Computed values

ordered In<sub>0.25</sub>Ga<sub>0.5</sub>Al<sub>0.25</sub>As [P3m1] | PET-MAD-S 1.6 (machine-learned potential) | cell volume per atom: 24.2 A^3/atom
HfZrSnTe6 [P3m1] | DFT (LDA) | cell volume per atom: 28.5 A^3/atom